{"compound": "B1 NbC", "system": "biaxial ε_∥ = +0.8%, (001) plane", "method": "SevenNet-0 (machine-learned potential)", "remark": "without LO-TO splitting", "ω_max(Γ) [cm^-1]": 402, "expt.": "unstrained NbC (Fm-3m): zone-centre TO phonon = 17 THz (zone-centre optical mode, TO and LO not distinguished)"}
{"compound": "monoclinic B6 Mg2 Mn1", "space_group": "C2/m", "method": "GGA-PBEsol", "magnetization M [μB per atom]": 0.32}
{"compound": "S3 Sb4 Se3", "system": "two-dimensional structure", "method": "HSE06@PBE", "calculated energy band gap [eV]": 1.86}
{"compound": "rhombohedral Al1 In1 Sb2", "space_group": "R3m", "method": "PBE+D3", "calculated min. direct gap [eV]": 0.171}